PET-OMat-S (machine-learned potential) run on stannite-type CuZn2InSe4 finished: ΔH_f = -0.57 eV per atom
PET-OMat-S (machine-learned potential) run on Ga4AlP5 in I-4 finished: ΔH_f = -0.46 eV per atom
GGA-PBEsol run on KLaTi2O6 in Amm2 finished: ΔH_f = -3.19 eV per atom
PW91 run on WReO6 in P4/mmm (remark: doubtful: it includes the strain energy of another functional's geometry) finished: ΔH_f = -1.94 eV per atom
PET-OMat-S (machine-learned potential) run on InAl4As3Sb2 in R3m finished: ΔH_f = -0.27 eV per atom
PET-OMat-S (machine-learned potential) run on Ba2SnGeS4, sheet finished: ΔH_f = -1.11 eV per atom
r2SCAN meta-GGA run on CGeSi14 in P-4m2 finished: ΔH_f = 0.08 eV per atom
GGA-PBE run on TiNb4C2N3 in R-3m finished: ΔH_f = -0.93 eV per atom
r2SCAN meta-GGA run on zirconium titanate in P2_1/m (remark: doubtful: it includes the strain energy of another functional's geometry) finished: ΔH_f = -3.50 eV per atom; vs measured: ZrTiO4 (Pbcn): formation enthalpy = -2024.1 kJ/mol, or -3.4964 eV/atom (298 K)
DFT-LDA run on Mg2GeSiO6 in R3 (remark: doubtful: it includes the strain energy of another functional's geometry) finished: ΔH_f = -2.81 eV per atom
GGA-PBEsol run on Ni3Sn in Pmmn finished: ΔH_f = -0.23 eV per atom; vs measured: Ni3Sn (LT, P63/mmc): formation enthalpy = -99.6 kJ/mol (298 K, nominal composition Ni0.74Sn0.26, tin solution calorimetry)
PET-OMat-S (machine-learned potential) run on Ga3AlN2P2 in P3m1 finished: ΔH_f = -0.36 eV per atom